* stannite copper zinc germanium selenide in I4̄2m, [001]–[100] shear strain: +3.6%: r²SCAN elastic strain energy 3.680 meV/atom, shear component of the stress tensor 1.506 GPa
* Au₃Nb in P6₃/mmc, lattice parameters set to NbPd₃ values: PBEsol electronic density of states near the Fermi level (within about 0.2 eV) 1.056 states/eV per atom
* Cs2K2Cd4AsP3 in Cm, at 2 GPa: HSE06 distance from cadmium to the furthest atom in its first coordination sphere 2.593 Å, volumetric strain -6.499 %
* InNi₂PdSb in P3m1, P = 7.5 GPa: MACE-MPA-0 (machine-learned potential) softest optical mode frequency at q = 0 (negative if unstable) 80.35 cm⁻¹
* SeTi₃ in R3̄c: mBEEF E_form -0.2 eV per atom
* AsCLa₃ in Pm3̄m: PBEsol direction-averaged Drude plasma frequency 4.352 eV, directionally averaged resistivity–mean free path product 13.50 10⁻¹⁶ Ω m², Voigt-Reuss-Hill Poisson ratio ν_VRH 0.269, vL (polycrystal) 4.235 km s⁻¹, aggregate shear-wave velocity VS 2.381 km s⁻¹, Debye temperature derived from elastic moduli 267.9 K
* AlN₅Sc₂Y₂ in R3m, +2% uniaxial deformation along [11̄00]: PBEsol (remark: doubtful: the gap is so narrow that the bands may be crossed or inverted) calculated smallest direct gap 0.879 eV
* PbS₂Sn in R3̄m, (0001)-plane biaxial strain: +0.5%: PBEsol softest optical mode frequency at q = 0 (negative if unstable) 38.98 cm⁻¹
* InV₂ in I4/mmm, uniaxially strained by +3% along [001], zero transverse strain: PBEsol (remark: doubtful: two programs disagree under PBEsol) bulk resistivity × MFP, c direction 55.96 10⁻¹⁶ Ω m²
* AsLi₂Na in R3m: MACE-MPA-0 (machine-learned potential) softest optical mode frequency at q = 0 (negative if unstable) 100.2 cm⁻¹
* FePt2Sb in I4/mmm: PBEsol (remark: without LO-TO splitting) top zone-centre optical mode 175 cm⁻¹
* Bi₂S₃ (bismuth(III) sulfide) in R3̄c: AM05 calculated band gap 1.1 eV; vs measured: Bi2S3 (orthorhombic, Pnma): band gap 1.3 eV
* cubic diamond (carbon), -0.5% uniaxial deformation along [110]: AIREBO (force field) elastic strain energy 0.597 meV/atom, longitudinal stress in uniaxial tension (+) or compression (−) -6.834 GPa
* AlSSbZn in R3m: PBEsol isotropic shear modulus μ (Hill approximation) 28.07 GPa, E_Hill 72.38 GPa, single-crystal elastic constant C11 95.48 GPa, single-crystal elastic constant C12 36.68 GPa, single-crystal elastic constant C13 33.61 GPa, single-crystal elastic constant C33 117.8 GPa
* Mg₂O₇SrTi₂ in Imm2, P = 8 GPa: PBEsol calculated smallest direct gap 2.802 eV
* AgBa₂ in Amm2: HSE06 calculated band gap 0.0 eV